{"compound": "CH3CHCHC* dissociation to CH2CHCHC* and H* on NiSi(010) with mixed Ni/Si termination (indexed with b < a < c)", "method": "optB88-vdW//rev-vdW-DF2", "remark": "not checked against measurements", "energy change of the surface reaction, each species adsorbed on its own [eV]": 0.02}
{"compound": "RuOF4* → RuOF3* + F* on Ru(0001) already carrying 23.6 × 10¹⁴ B adatoms/cm²", "system": "1.02 nm² of surface per periodic cell", "method": "r2SCAN+rVV10//rev-vdW-DF2", "remark": "the same calculation in rev-vdW-DF2 missed its lab check on clean surfaces' barriers; the layer has a lower arrangement that the search missed; the search may have missed a lower arrangement of the layer; it binds differently on the clean surface", "transition-state destabilisation relative to the clean surface, both energies referenced to the gas (positive = less stable) [eV]": 0.07}
{"compound": "Si-precovered Mo(321) (5.4 Si per nm²) with adsorbed MoCl5", "system": "1.11 nm² of surface per periodic cell", "method": "RPBE//rev-vdW-DF2", "remark": "the same calculation in rev-vdW-DF2 missed its lab check on clean surfaces; an adsorbed state may be short-lived; it may split as it lands; the clean surface was searched harder than the layer", "adsorption energy relative to that on the clean surface (positive = destabilized) [eV]": 2.37}
{"compound": "H-terminated 4H-SiC(0001)", "system": "reaction Cl(g) + H* → HCl(g) (abstraction by a radical) at a surface Si atom, calculated in a cell of 0.98 square nanometers", "method": "HSE06-D3(BJ)//r2SCAN+rVV10 with a CCSD(T) cluster correction", "remark": "not checked against measurements", "overall reaction energy ΔE (isolated reactants → isolated products) [eV]": -0.42, "reaction energy ΔE from non-interacting reactants to adsorbed products, desorption not included [eV]": -0.57, "desorption energy of the gas-phase product [eV]": 0.15}
{"compound": "4H-SiC(0001), with one OH on each top Si atom", "system": "band of the O-H stretch of weakly hydrogen-bonded OH bonded to Si (3 modes per cell) at the reacting site after the step O-H* + HfCl4 → O-HfCl3* + HCl, 1.0 nm² cell", "method": "r2SCAN+rVV10", "remark": "not checked against measurements; an idealized termination; the product may have lower forms", "per-cell infrared absorption intensity for light polarized normal to the surface [km/mol]": 32}
{"compound": "indium gallium oxide (amorphous, 2 In per 1 Ga)", "system": "Ga atom (bonded to 5 O at 1.92 to 1.98 Å), quenched sample no. 8, free of defects", "method": "LAK on r2SCAN geometries", "remark": "such values missed their lab check; a learned potential made the glass", "⁷¹Ga C_Q [MHz]": 20.3}
{"compound": "Ge4SeS3", "space_group": "P-1", "system": "W on Ge's site, an ordered alloy, on the 2i site with 3 S neighbours at a mean 2.44 Å, in the growth that favours it most, with chemical potentials relative to the elements of -1.54 eV for W and 0 eV for Ge", "method": "r2SCAN+rVV10 with HSE06 band edges", "remark": "not checked against measurements", "formation energy with the Fermi level at midgap [eV]": 3.35}
{"compound": "H3O⁺-assisted cleavage of the Si–O bond by H3PO4 in water for the Si(OSiH3)2(OH)-OSiH3 cluster model of SiO2", "system": "3 additional explicit water molecules, 1 M preassociated etchant, associative pathway", "method": "ωB97M-V/SMD//B3LYP-D4", "remark": "this method missed its lab check", "gas-phase electronic energy component of the Gibbs free energy of activation at 25 °C [kJ mol⁻¹]": -34.9, "implicit solvation contribution to the free energy barrier at 25 °C [kJ mol⁻¹]": 26.3, "ZPE contribution to ΔG‡ at 25 °C [kJ mol⁻¹]": 16.4, "thermal enthalpy component of the free energy barrier at 25 °C [kJ mol⁻¹]": -7.2}
{"compound": "hexagonal lanthanum oxide", "space_group": "P-3m1, no. 164", "system": "O-site N, μ_tot(q = +2) = 1 μB, μ_tot(q = +1) = 0 μB", "method": "DFT-HSE06", "remark": "one charge is never the lowest (negative U); such values missed their lab check", "emission linewidth at 0 K for electron capture by the +2 charge state [eV]": 0.48}
{"compound": "clean (10-10) surface of AlN", "system": "N atom (bonded to 2 C and Hf) of intact adsorbed Hf(NMe2)4, adsorbate coverage of 0.59 per nm²", "method": "HSE06 ΔSCF on r2SCAN+rVV10 geometries", "remark": "not checked against measurements; partly dissociated, with a bond stretched by over 18%", "N 1s XPS peak shift in binding energy, with N bonded to 2 C and one Hf in vapor-phase Hf(NMe2)4 set to zero [eV]": 0.08}
{"compound": "gaseous AlH3(CO)", "system": "name: carbonyltrihydridoaluminium", "method": "binary-encounter-Bethe (BEB) theory on G0W0 levels//ωB97X-D3(BJ)", "remark": "not checked against measurements", "⟨σ_ion v⟩ for Maxwellian electrons at kT_e = 2 eV [m³/s]": 1.9e-16, "⟨σ_ion v⟩ for Maxwellian electrons at kT_e = 3 eV [m³/s]": 1.6e-15, "⟨σ_ion v⟩ for Maxwellian electrons at kT_e = 5 eV [m³/s]": 1.1e-14, "⟨σ_ion v⟩ for Maxwellian electrons at kT_e = 10 eV [m³/s]": 5.5e-14}
{"compound": "tantalum disilicide (TaSi2)", "space_group": "P6_222, no. 180", "system": "Rh interstitial defect", "method": "DFT-r2SCAN", "remark": "not checked against measurements", "Rh defect formation energy (reference: elemental bulk Rh) [eV]": 2.23}
{"compound": "CH3-precovered (6.5 nm⁻²), Si-terminated NbSi2(10-12) with adsorbed Nb(CH3)3Cl2", "system": "1.53 nm² of surface per periodic cell", "method": "rev-vdW-DF2", "remark": "the surface itself rearranges; may include a further rebuilding of the surface", "net adsorbate charge (Bader partitioning of the electron density) [e]": -0.18, "work function shift upon adsorption [eV]": 0.39, "highest unscaled harmonic adsorbate frequency ω_max [cm^-1]": 3031}
{"compound": "β-Ga2O3", "space_group": "C2/m", "system": "In on Ga's site next to Li on Ga's site, charge -2, on the Ga site with 6 O at 1.94 to 2.07 Å", "method": "DFT-r2SCAN", "Q_Ga (Bader, single atom at r = 2.7 Å from the defect centre) [e]": 2.00, "Q_O (Bader, single atom at r = 3.2 Å from the defect centre) [e]": -1.29, "Q_O (Bader, single atom at r = 3.3 Å from the defect centre) [e]": -1.31, "⟨q_Bader⟩ over 2 O atoms at 3.4 Å from the defect centre [e]": -1.30, "Q_Ga (Bader, single atom at r = 3.9 Å from the defect centre) [e]": 1.99, "Q_Ga (Bader, single atom at r = 4.1 Å from the defect centre) [e]": 2.00}
{"compound": "indium gallium oxide (amorphous, 1 In per 1 Ga)", "system": "O atom (bonded to 1 In and 3 Ga at 1.93 to 2.25 Å), quenched sample no. 6, free of defects", "method": "LAK on r2SCAN geometries", "remark": "such values missed their lab check; a learned potential made the glass", "C_Q (e²qQ/h) of ¹⁷O [MHz]": -2.83}
{"compound": "2H-tungsten disulfide", "system": "H interstitial defect complexed with W-site Nb, 2H polytype, at the measured lattice, charge 0, C2v symmetry, local vibrational mode: the highest of 5", "method": "DFT-r2SCAN", "Δω_harm (H→D at the defect) [cm^-1]": -470.6, "H/D wavenumber ratio in the harmonic approximation on deuteration of the defect": 1.410}